WSe3 (space group P6/mmm) was studied in revPBE (remark: doubtful: it includes the strain energy of another functional's geometry), where its ΔH$_{f}$ equals 0.23 eV atom⁻¹.

Nb$_{2}$CN (space group Cmmm) (ordered, space group Cmmm) was studied in PET-OMAD-S (machine-learned potential), where its ΔH$_{f}$ equals -0.93 eV atom⁻¹.

Measurements on Nb5Si3 (I4/mcm) find a formation enthalpy of -452.2 kJ/mol. Within r²SCAN+rVV10, Nb$_{5}$Si$_{3}$ (space group I4/mcm) (remark: doubtful: it includes the strain energy of another functional's geometry) is found to have a ΔH$_{f}$ of -0.74 eV atom⁻¹.

Within PBE+D3(BJ), GaB$_{3}$N$_{3}$Sb (space group Pmm2) is found to have a ΔH$_{f}$ of -0.15 eV atom⁻¹.

SbNbTe$_{5}$ (space group Pm) was studied in GGA-PBE, where its ΔH$_{f}$ equals 0.07 eV atom⁻¹.

Ta$_{3}$NbC$_{4}$ (space group Pmmm) was studied in GGA-PBEsol (remark: doubtful: it includes the strain energy of another functional's geometry), where its ΔH$_{f}$ equals -0.66 eV atom⁻¹.

Within GGA-PBE, Pt$_{2}$BC$_{2}$ (space group I4/mmm) is found to have a ΔH$_{f}$ of 0.93 eV atom⁻¹.

Within LDA, InGa$_{2}$Al$_{2}$P$_{5}$ (space group Cm) is found to have a ΔH$_{f}$ of -0.43 eV atom⁻¹.

Within r²SCAN+rVV10, Cu$_{2}$AlSb (space group Pmn2$_{1}$) (remark: doubtful: it includes the strain energy of another functional's geometry) is found to have a ΔH$_{f}$ of 0.02 eV atom⁻¹.

Within PBE+D3, PbSi$_{4}$C$_{5}$ (space group P3m1) (remark: doubtful: it includes the strain energy of another functional's geometry) is found to have a ΔH$_{f}$ of 0.26 eV atom⁻¹.

Mn$_{2}$FeNi (space group P4/mmm) was studied in GGA-PBE, where its ΔH$_{f}$ equals 0.06 eV atom⁻¹.

Within PBE+U, GdPtCu$_{5}$ (space group Pnma) is found to have a ΔH$_{f}$ of -0.26 eV atom⁻¹.